## indium zinc oxide (amorphous, 1 In per 2 Zn), O atom (bonded to 1 In and 3 Zn; 3.63 Å from the defect) at an O vacancy (charge 0; the missing O was bonded to 1 In and 3 Zn; nearest metals Zn at 1.7 Å, Zn at 1.8 Å, In at 2.2 Å, Zn at 2.7 Å and In at 3.0 Å)
LAK on r2SCAN geometries results
remark: such values missed their lab check; a learned potential made the glass; it may ionize in a larger cell; includes a lasting rearrangement of the glass
¹⁷O C_Q: 2.11 MHz

## gallium zinc oxide (amorphous, 5 Ga per 1 Zn), O atom (bonded to 3 Ga; 3.56 Å from the defect) at an O vacancy holding two H (charge +2; as one H on metal and a hydroxyl; the missing O was bonded to 3 Ga; nearest metals Ga at 1.8 Å, Ga at 1.8 Å, Ga at 2.5 Å, Ga at 3.3 Å and Ga at 3.4 Å)
DFT-r2SCAN results
remark: such values missed their lab check; a learned potential made the glass
¹⁷O C_Q: 4.36 MHz
asymmetry parameter of the nuclear quadrupole interaction: 0.38